{"formula": "a-InGaZnO₄ (cooling rate 3 K/ps)", "case": "Ga atom (bonded to 4 O; to 5 O without the defect; 3.78 Å from the defect) at interstitial H (charge -1; as a hydroxyl; nearest metals Ga at 2.4 Å, Zn at 2.5 Å, Ga at 2.5 Å, Zn at 2.7 Å and Zn at 2.8 Å)", "xc": "LAK on r²SCAN geometries", "remark": "such values missed their lab check; a learned potential made the glass; it may ionize in a larger cell; metals trap two of the electrons, and in HSE06 such forms are almost never as stable as charge +1; includes a lasting rearrangement of the glass", "C_Q(⁷¹Ga) [MHz]": -13.6}